Computed values

LAK on r2SCAN geometries gives an In atom (bonded to 6 O; 3.71 Å from the defect) at an O vacancy holding one H (charge +1; as H on metal; the missing O was bonded to 1 In and 2 Zn; nearest metals Zn at 1.5 Å, Zn at 1.6 Å, In at 2.5 Å, Ga at 2.9 Å and Zn at 3.4 Å) in amorphous InGaZnO₄ with a low mass density of 5.53 g cm⁻³ (remark: such values missed their lab check, which had only other elements; a learned potential made the glass; the sign means little, as η is near 1) a ¹¹⁵In quadrupolar coupling constant C_Q of 151 MHz. r2SCAN+rVV10 predicts that MoO2Cl2 adsorbed on a full inhibitor layer of benzotriazole (bound by benzotriazole + OH* → C6H4N3* + H2O; 2.1 per nm²), less one molecule per cell, on a-SiO₂ with a surface OH coverage of 4.1 per nm² (simulation cell cross-section 1.45 nm²) (remark: not checked against measurements; a better pose may have been missed; one patch of a glass that a learned potential made; the reference layer relaxed to a lower form; the slab has a lower form) has a molecular adsorption energy, E(surface + molecule) − E(surface) − E(molecule) of -0.85 eV.